## Ir(111), with a quarter layer of O in fcc hollows (2×2), band of the C-H stretch of CH2 bonded to two C (the highest in wavenumber of 3 such; 2 modes per cell) at the reacting site after the step Ru(EtCp)2 → C14H17Ru* + H* (Ru(EtCp)2 dissociates at a C-H bond of an ethyl's CH3), 1.0 nm² cell
rev-vdW-DF2 results
remark: such values missed their lab check in r2SCAN+rVV10; the product may have lower forms
harmonic wavenumber (intensity-weighted mean): 2917 cm-1

## monoclinic HfO2(001) on amorphous SiO2, Hf atom (bonded to 7 O at 2.02 to 2.31 Å; 6.5 Å from the defect's centre; 4.1 Å into the monoclinic HfO2 from the interface) at interstitial H (charge +1; 0.2 Å into the monoclinic HfO2 from the interface) in a stack
PBEsol ΔSCF on HSE06 geometries results
remark: atoms' shifts narrowly missed their lab check; one small model of the interface; the frozen core made Hf's shifts 21% too large in test molecules
core-level Hf 4f binding-energy shift (relative to the mean line inside the monoclinic HfO2 without the defect): 0.09 eV
initial-state part of the Hf 4f shift (relative to the mean line inside the monoclinic HfO2 without the defect): 0.08 eV
final-state (screening) part of the Hf 4f shift (relative to the mean line inside the monoclinic HfO2 without the defect): 0.01 eV

## amorphous GaZnO_x (Ga/Zn = 1/5), O atom (bonded to 4 Zn; 3.17 Å from the defect) at an O vacancy (charge 0; the missing O was bonded to 4 Zn; nearest metals Zn at 1.3 Å, Zn at 1.7 Å, Zn at 1.8 Å, Zn at 2.9 Å and Zn at 3.5 Å)
LAK on r2SCAN geometries results
remark: such values missed their lab check; a learned potential made the glass
quadrupole coupling C_Q of ¹⁷O: -3.06 MHz

## surface-bound atomic sulfur on molybdenum (100), S areal density 1.3 nm⁻², minimum-energy site
r2SCAN+rVV10 on rescaled rev-vdW-DF2 geometries results
remark: the same calculation in rev-vdW-DF2 missed its lab check on pure metals
adsorption energy (S taken from gaseous H2S minus H2, negative if exothermic): -3.46 eV

## Co (cobalt) in Fm-3m, (223) slab, miscut from (111), without reconstruction
LDA on rescaled PBEsol geometries results
remark: not checked against measurements
surface energy: 3.00 J/m²
observed: Co (Fm-3m): mean surface energy = 2.282 J/m² (high temperature, near melting point)

## H-elimination step SiH$_{3}$OCH(CH$_{2}$N(CH$_{3}$)$_{2}$)(CH$_{3}$)(ad) → SiH$_{2}$OCH(CH$_{2}$N(CH$_{3}$)$_{2}$)(CH$_{3}$)(ad) + H(ad) on Ni(111)
rev-vdW-DF2 results
remark: not checked against measurements
reaction energy (each species adsorbed separately): -2.04 eV

## RhAl in Pm-3m, Nb on Al's site
DFT (r2SCAN) results
Bader charge of Nb: 1.44 e
magnetic moment of Nb: 0 μB
relaxation volume: 7.7 Å³
shortest Nb-Rh distance: 2.61 Å
shortest Nb-Al distance: 3.01 Å

## hexagonal La2O3 in P-3m1, Zr migration by the interstitial mechanism, path: the lowest for long-range travel within one plane, charge +2
hybrid DFT (HSE06) results
remark: a rival form or path lies close; the supercell may bias an open shell's anisotropy; not checked against measurements
slope of the migration barrier with tensile biaxial strain in the (001) plane: 222 meV/%
slope of the migration barrier with tensile strain under uniaxial stress along [100] (minimum over orientations): -14 meV/%
slope of the migration barrier with tensile strain under uniaxial stress along [100] (maximum over orientations): 71 meV/%